Simulation summary

We ran rev-vdW-DF2//r²SCAN+rVV10 on an inhibitor layer of (dimethylamino)trimethylsilane (bound by SiMe3(NMe2) + H* → SiC3H9* + C2H7N) on β-Si₃N₄(0001) slab carrying 6.0 OH and 6.0 NH surface groups per nm² (A = 1.50 nm² per cell) (remark: r2SCAN+rVV10 missed its lab check on layers' densities and losses; the slab has a lower form) and found that its reaction energy per added molecule (from 0 to 0.7 per nm²) is -0.94 eV, its reaction energy per added molecule (from 0.7 to 1.3 per nm²) is -0.97 eV, its reaction energy per added molecule (from 1.3 to 2 per nm²) is -0.99 eV and its reaction energy per added molecule (from 2 to 2.7 per nm²) is 0.10 eV.
We ran HSE06 on P substituting for Be in wurtzite beryllia and found that its distance from the P atom to its nearest neighbour, O (charge +3) is 1.54 Å, its displacement of the P atom from the lattice site (charge +3) is 0.01 Å, its distance from the P atom to its nearest neighbour, O (charge +1) is 1.65 Å, its displacement of the P atom from the lattice site (charge +1) is 0.12 Å, its distance from the P atom to its nearest neighbour, O (charge 0) is 1.71 Å and its displacement of the P atom from the lattice site (charge 0) is 0.41 Å.
We ran B2GP-PLYP-D3(BJ)//ωB97X-D3(BJ) on the gas-phase electron-impact dissociative ionization Ni(OH) + e⁻ → OH⁺ + Ni + 2e⁻ (remark: not checked against measurements; the double hybrid and the other functionals disagree; spin-contaminated; an electronic state is unsure) and found that its thermochemical threshold energy at 0 K is 15.48 eV.
When gaseous CrO2(OH)2 (name: dihydroxodioxochromium) is calculated with ωB97X-D3(BJ), the shortest Cr-O distance (center to ligand) is 1.540 Å, the longest Cr-O distance (center to ligand) is 1.748 Å, the smallest O-Cr-O angle is 108 degrees and the largest O-Cr-O angle is 111 degrees.
When H₂O/Cl⁻ ligand exchange in water ([RhCl₅(H₂O)]²⁻ → [RhCl₆]³⁻) is calculated with r²SCAN-D4/SMD//B3LYP-D4 with no outer waters (remark: the same calculation in ωB97M-V/SMD missed its lab check; the method's mean absolute error on like measurements is 8.8 log units), the log10 of the binding constant at 25 °C is -2.0.
We ran ωB97M-V/SMD//B3LYP-D4 with no outer waters on the aqueous conversion of [Ce(C3H2O4)(H2O)8]⁺ (tricapped trigonal prismatic, doublet, ligand bound by 1 carboxyl O) to [Ce(C3H2O4)(H2O)5]⁺ (capped trigonal prismatic, doublet, ligand bound by 2 carboxyl O) (balanced by liquid water; ligand, in any protonation state: malonate) (remark: not checked against measurements) and found that its standard Gibbs energy change at 25 °C is -7.0 kJ/mol.
We ran CCSD(T)//ωB97X-D3(BJ) on the gas-phase dissociative ionization e⁻ + GaMe3 → GaMe2⁺ + CH3 + 2 e⁻ (remark: not checked against measurements) and found that its thermochemical threshold energy at 0 K is 9.22 eV.
We ran r2SCAN on an In atom (bonded to 5 O; 3.94 Å from the defect) at interstitial H (charge +1; as a hydroxyl; nearest metals Zn at 2.4 Å, Zn at 2.4 Å, In at 2.5 Å, Ga at 2.6 Å and Ga at 2.9 Å) in a-InGaZnO₄ (cooling rate 3 K/ps) (remark: such values missed their lab check, which had only other elements; a learned potential made the glass; includes a lasting rearrangement of the glass) and found that its quadrupole coupling C_Q of ¹¹⁵In is -147 MHz and its field-gradient asymmetry η is 0.54.
We ran ωB97M-V//ωB97X-D3(BJ) on the NbCl₂⁻ + F dissociation channel of isolated NbFCl₂⁻ (remark: not checked against measurements; a ground state's spin is unsure) and found that its dissociation energy at 0 K is 6.13 eV.
When an O atom (bonded to H and O, and to Ti of the surface) of intact adsorbed H2O2 on clean (001) face of TiSi₂ in the C54 structure (areal coverage of 0.64 per square nanometer) is calculated with PBEsol ΔSCF on r²SCAN+rVV10 geometries (remark: not checked against measurements; the thin slab distorts; the surface is metastable, as it has a lower form; at best metastable, as a reacted form is lower), the core-level O 1s binding-energy shift (relative to O bonded to H and O in gaseous H2O2, after adding the adsorbate-free surface's work function) is -3.98 eV.
When the etch step (*C)3SiH + NF2(g) → (*C)3Si• + NHF2(g) (NF2• taking H) on 4H-SiC(0001), with one H on each top Si atom (0.98 nm² cell) is calculated with HSE06-D3(BJ)//r²SCAN+rVV10 (remark: this method missed its lab check on barriers; on the hexagonally stacked one of this polytype's two terraces; semilocal DFT tends to lower or remove radicals' barriers), the activation barrier (from the adsorbed state) is 0.79 eV, the transition-state energy (relative to the separated reactants) is 0.69 eV, the reverse barrier (from the adsorbed products) is 0.25 eV and the overall barrier (largest rise from any state to a later one, desorption included) is 0.79 eV.
We ran ωB97M-V//ωB97X-D3(BJ) on the gas-phase dissociation AlH(tBu)⁻ → AlH + tBu⁻ (remark: not checked against measurements) and found that its dissociation energy at 0 K is 2.57 eV.
We ran r²SCAN+rVV10 on an isolated slab of 6 cation layers cleaved from bulk α-Ga₂O₃ (corundum, R-3c) along the (0001) plane (Miller indices referred to a 5.0 × 5.0 × 13.4 Å cell, 2 H₂O adsorbed per 22 Å² surface cell on each side) (remark: not checked against measurements) and found that its mean Bader charge of H2O bound to no cations (at the surface) is 0.01 e.
When a Fe interstitial in zinc blende SiGe (ordered alloy, total magnetic moment 3 μB for q = +1 and 2 μB for q = 0) is calculated with r2SCAN (remark: such values missed their lab check), the relaxation energy (charge +1, from the geometry of charge 0) is 0.09 eV, the Huang Rhys factor (charge +1, from the geometry of charge 0) is 5.0, the effective phonon energy (charge +1, along the +1/0 configuration coordinate) is 18 meV, the relaxation energy (charge 0, from the geometry of charge +1) is 0.10 eV, the Huang Rhys factor (charge 0, from the geometry of charge +1) is 5.0 and the effective phonon energy (charge 0, along the +1/0 configuration coordinate) is 19 meV.
We ran PBEsol ΔSCF on r²SCAN+rVV10 geometries on a surface O atom (bonded to Hf, and to Si of the adsorbate; accepting an H bond from O; level with the adsorbate-free surface's top heavy atom) beside the adsorbed product of the step O-H* + Si2Cl6 → O-Si(SiCl3)Cl2* + HCl (SiCl3 = trichlorosilyl) on hydroxylated m-HfO₂(-111) with terminal and bridging OH coverages of 2.3 and 2.3 nm⁻² (areal coverage of 0.76 per square nanometer) (remark: its lab check passed, but had no case like this; the product may have lower forms) and found that its core-level O 1s binding energy (from the vacuum level of the adsorbate-free surface, calibrated to one measured line) is 535.32 eV and its core-level O 1s binding-energy shift (relative to the substrate's own line) is -0.03 eV.
When dissociative electron attachment to gas-phase AsI₂ yielding I⁻ and AsI is calculated with CCSD(T)//ωB97X-D3(BJ) (remark: not checked against measurements), the thermochemical threshold energy at 0 K is -1.08 eV.
When a Zn atom (bonded to 3 O at 1.87 to 2.00 Å) in amorphous In-Ga-Zn-O (In:Ga:Zn = 1:1:4) (pristine, quenched model 1) is calculated with LAK on r²SCAN geometries (remark: such values missed their lab check; a learned potential made the glass), the quadrupole coupling C_Q of ⁶⁷Zn is 47.5 MHz.
In experiments on PtSi (Pnma), the work function is 5.4 eV (approximate mid-value of reported values). When the (101) face of orthorhombic platinum monosilicide (PtSi) in Pnma (outer planes as cut: Pt/Pt/Pt2/Si at depths of 0.0/0.1/1.6/1.8 Å, axes: 5.7 × 3.6 × 6.0 Å) is calculated with optB88-vdW//rev-vdW-DF2 (remark: not checked against measurements), the work function is 4.85 eV.
We ran RPBE-D3//r²SCAN+rVV10 on AlMe2Cl adsorbed on bare rutile GeO2(110) (adsorbed without dissociation, 0.93/nm²) (remark: not checked against measurements; depends on the slab's thickness; at best metastable, as a reacted form is lower in r2SCAN+rVV10) and found that its adsorption energy (against half a free [AlMe2Cl]2 molecule) is -1.32 eV.
When the reaction RuO4 → RuO3* + O* at a full inhibitor layer of 1,3-dimethylimidazol-2-ylidene (bound by IMe → C5H7N2* + ½ H2; 3.4 per nm²), less one molecule per cell, on clean (100) surface of TiN (A = 1.78 nm² per cell) is calculated with r²SCAN+rVV10 (remark: not checked against measurements; its electronic state is in doubt; other bonds change too), the reaction energy (from the separated reactants to the adsorbed products) is -8.97 eV.
When the (321) twin boundary in rutile TiO2 is calculated with r2SCAN (remark: may depend on the cell's size; a lower structure may exist; the boundary is a wide layer), the shortest O-O distance is 2.46 Å, the shortest O-Ti distance is 1.74 Å and the shortest Ti-Ti distance is 2.87 Å.
When an O atom (bonded to 2 In and 2 Zn; 3.27 Å from the defect) at interstitial H (charge +1; as a hydroxyl; nearest metals Zn at 2.3 Å, In at 2.6 Å, In at 2.8 Å, In at 2.9 Å and Zn at 3.2 Å) in amorphous In-Zn mixed oxide with a molar In-to-Zn ratio of 1:2 is calculated with HSE06 on r²SCAN geometries (remark: such values missed their lab check; a learned potential made the glass), the quadrupole coupling C_Q of ¹⁷O is -1.50 MHz.
We ran harmonic transition-state theory on RPBE//rev-vdW-DF2 on the elementary step AlH₂(CH₃)* → AlH(CH₃)* + H* at the Al/Ir-terminated (110) surface of IrAl and found that its log10 of the reaction probability per collision from the gas (300 °C) is 0.0.
When the 12 O atoms (those within 4 Å of the defect) at an O vacancy (charge 0; the missing O was bonded to 3 In and 1 Zn; nearest metals In at 1.9 Å, In at 2.2 Å, Zn at 2.3 Å, In at 2.3 Å and Zn at 3.2 Å) in amorphous In-Ga-Zn-O (In:Ga:Zn = 4:2:3) is calculated with r2SCAN (remark: not checked against measurements; a learned potential made the glass; it may ionize in a larger cell), the mean initial-state O 1s binding-energy shift (relative to the same atoms without the defect) is 0.09 eV.
When a surface Si atom (bonded to 4 Ni and Si, and to O of the adsorbate; 0.1 Å above the adsorbate-free surface's top heavy atom) beside intact adsorbed SOCl2 on clean NiSi(010) (Pnma setting, b the shortest axis) (areal coverage of 0.89 per square nanometer) is calculated with r²SCAN ΔSCF on r²SCAN+rVV10 geometries (remark: its lab check passed, but had no case like this; the thin slab distorts; the surface is metastable, as it has a lower form; at best metastable, as a reacted form is lower), the core-level Si 2p3/2 binding energy (from the Fermi level, calibrated to one measured line) is 100.02 eV, the core-level Si 2p3/2 binding-energy shift (relative to the substrate's own line) is 0.46 eV, the initial-state part of the Si 2p3/2 shift (relative to the substrate's own line) is 0.27 eV and the final-state (screening) part of the Si 2p3/2 shift (relative to the substrate's own line) is 0.19 eV.
When anatase TiO2 with 1 Zn for Ti and 1 W for Ti in 8 formula units (lowest arrangement found, stress-free, space group P-42m) is calculated with r²SCAN+rVV10 (remark: not checked against measurements), the shortest lattice constant is 3.780 Å, the middle lattice constant is 3.780 Å, the longest lattice constant is 9.697 Å, the volume per formula unit is 34.64 Å³ and the largest displacement from an ideal site is 0.10 Å.
When the gas-phase dissociative electron attachment e⁻ + Ru(allyl)Cl(CO)2 → Ru(allyl)(CO)2⁻ + Cl is calculated with PBE0-D3(BJ)//ωB97X-D3(BJ) (remark: not checked against measurements), the thermochemical threshold energy at 0 K is 1.36 eV.
We ran ωB97M-V//ωB97X-D3(BJ) on gaseous GeH3(iBu) (name: isobutylgermane) and found that its change in the cation's energy on relaxing from the neutral's geometry is -0.96 eV.
When a surface Rh atom (bonded to 9 Rh, and to N of the adsorbate; 0.1 Å above the adsorbate-free surface's top heavy atom) beside intact adsorbed HNMe2 on bare Rh(111) (coverage 1.01 per nm²) is calculated with r²SCAN+rVV10, the shortest bond length Rh-Rh is 2.69 Å, the longest bond length Rh-Rh is 2.74 Å and the bond length Rh-N (to the adsorbate) is 2.15 Å.
We ran HSE06 on r²SCAN geometries on an In atom (neighbours O at 2.06, 2.10, 2.11, 2.12 and 2.17 Å; nearest metal Zn at 3.05 Å; 4.15 Å from the defect) at an O vacancy holding two H (charge +1; as two H on metals; the missing O was bonded to 3 In and 1 Zn; nearest metals In at 2.2 Å, In at 2.2 Å, In at 2.5 Å, Zn at 2.6 Å and In at 3.3 Å) in amorphous In-Zn oxide (In:Zn = 2:1) (remark: a learned potential made the glass; the structure isn't a minimum in HSE06; this form is never the stable one in HSE06) and found that its net s spin on the atom (in its PAW sphere) is -0.002 electrons, its net p spin on the atom (in its PAW sphere) is -0.001 electrons and its net d spin on the atom (in its PAW sphere) is 0.002 electrons.
When tetragonal YCu₂Si₂ in I4/mmm (r2SCAN-relaxed structure) is calculated with PBEsol + Boltzmann transport with a constant mean free path (remark: the same calculation in r2SCAN missed its lab check), the apparent carrier density from the size of the mean Hall coefficient at 295 K is 2.01 ×10²² cm⁻³ and the Hall mobility at 295 K per nm of mean free path is 1.99 cm²/(V s).
We ran binary-encounter-Bethe (BEB) theory on Hartree-Fock orbitals with an ωB97M-V threshold on gaseous GeEtCl (name: chloro(ethyl)germanium) (remark: not checked against measurements) and found that its peak total electron-impact ionization cross section is 12.3 Å² and its electron energy at the peak of the ionization cross section is 66 eV.